Task: estimate the DFT-r2SCAN result for an O atom (bonded to 2 In and 2 Zn; 3.16 Å from the defect) at an O vacancy (charge 0; the missing O was bonded to 2 Ga and 1 Zn; nearest metals Ga at 1.4 Å, Ga at 1.6 Å, Zn at 2.2 Å, Ga at 3.3 Å and In at 3.3 Å) in amorphous InGaZnO₄ with a low mass density of 5.24 g cm⁻³ (remark: such values missed their lab check; a learned potential made the glass).
Answer: electric quadrupole coupling constant C_Q of the O-17 nucleus -1.60 MHz and EFG asymmetry parameter η 0.73